Calculated properties

- Pt2Si6Ti in No. 164: r²SCAN energy of formation -0.35 eV per atom
- CrHf2N4Ti in No. 74: BEEF-vdW (remark: doubtful: it includes the strain energy of another functional's geometry) energy of formation -1.31 eV per atom
- In4La2RhSi2 in No. 139: r²SCAN+rVV10 (remark: doubtful: it includes the strain energy of another functional's geometry) energy of formation -0.58 eV per atom
- BMnPb in No. 11: GGA-PBEsol energy of formation 0.31 eV per atom
- NbS4Ta in No. 160: rVV10 energy of formation -1.15 eV per atom
- In3O12Sc3W in No. 146: GGA-PBEsol energy of formation -2.56 eV per atom
- Co9GaSc2 in No. 123: MACE-MPA-0 (machine-learned potential) energy of formation -0.07 eV per atom
- AlGaLi2SSe3 in No. 1: r²SCAN energy of formation -1.21 eV per atom
- Sc4SeTe7Tl4 in No. 160: r²SCAN (remark: doubtful: it includes the strain energy of another functional's geometry) energy of formation -1.11 eV per atom
- La2CoRu2Ni in C2/m: optPBE-vdW energy of formation -0.23 eV per atom
- AlCr2N in No. 194: RPA@PBEsol (remark: doubtful: it includes the strain energy of another functional's geometry) energy of formation -0.33 eV per atom
- LaSbZn in No. 194: PET-MAD-S 1.6 (machine-learned potential) (remark: doubtful: it relaxed to a cell whose proportions differ from the given one's by over 8%) energy of formation -0.86 eV per atom
- FeGeRh2 in No. 225: SevenNet-0 (machine-learned potential) energy of formation -0.37 eV per atom
- BiCl6Rb in No. 166: PET-OMat-S (machine-learned potential) energy of formation -1.10 eV per atom
- HgIn3Sr in No. 107: r²SCAN energy of formation -0.43 eV per atom
- rhombohedral Lu6MoO12 in R-3: r²SCAN energy of formation -3.54 eV per atom
- AgNiPd2Sn2 in No. 156: RPA@r²SCAN (remark: doubtful: it includes the strain energy of another functional's geometry) energy of formation -0.36 eV per atom
- Al3CuNi2 in No. 156: AM05 energy of formation -0.21 eV per atom
- BGeSi2 in No. 12: HSE (remark: doubtful: it includes the strain energy of another functional's geometry) energy of formation 1.00 eV per atom
- H4O2SSeSn2 in No. 7: r²SCAN (remark: doubtful: it includes the strain energy of another functional's geometry) energy of formation -0.25 eV per atom
- NaCuH2S2 in Pm: r²SCAN energy of formation -0.50 eV per atom
- CdInLiSeTe2 in No. 1, P1 order with 50% unlike pairs: HSE energy of formation -0.76 eV per atom
- fluorite-type O2Pb: HSE06+D3(BJ) (remark: doubtful: it includes the strain energy of another functional's geometry) energy of formation -0.72 eV per atom [lab value: O2Pb (tetragonal, P42/mnm): formation enthalpy = -277.4 kJ/mol (298 K)]
- Mo5NbTi4 in No. 123: PET-OMat-S (machine-learned potential) energy of formation -0.04 eV per atom
- CdPbSe3Sn2Te in No. 5: r²SCAN energy of formation -0.47 eV per atom
- SrCaAu2Ga2 in P-3m1: DFT-LDA (remark: doubtful: it includes the strain energy of another functional's geometry) energy of formation -0.72 eV per atom
- Mo5Ta3 in No. 123: LDA+SOC energy of formation -0.19 eV per atom
- Te2V5 in No. 139: MACE-MPA-0 (machine-learned potential) (remark: doubtful: it includes the strain energy of another functional's geometry) energy of formation -0.12 eV per atom
- AgCu4Nb in No. 216: BLYP energy of formation 0.13 eV per atom
- Bi2Cs3Rb3 in No. 156: r²SCAN energy of formation -0.50 eV per atom
- Cu3RuTi5 in No. 119: PET-OMat-S (machine-learned potential) energy of formation 0.33 eV per atom
- CoAuCuBi3 in P-3m1: r²SCAN energy of formation 0.17 eV per atom